DFT results

Compound  Case  Theory  Remark  net charge of the adsorbed species by Bader analysis [e]  Adsorption-induced work function shift Δφ [eV]  Harmonic ν_max of the adsorbate [cm-1]
Ru(EtCp)2 adsorbed on Ru(0001) precovered with 10.1 H per nm²  slab cell with a surface area of 1.59 nm²  rev-vdW-DF2  the search may have missed a lower arrangement of the layer  0.06  -1.32  3149